Calculated properties

* layered alpha-AlLiO2, aluminum-site lead (Pb_Al), in-plane biaxial strain of -0.75%, (0001) orientation (pseudocubic {111}), 1-in-7 substitution: PBEsol M_tot per cell 1 μ_B, highest spin magnetic moment among all atomic sites 0.277 μ_B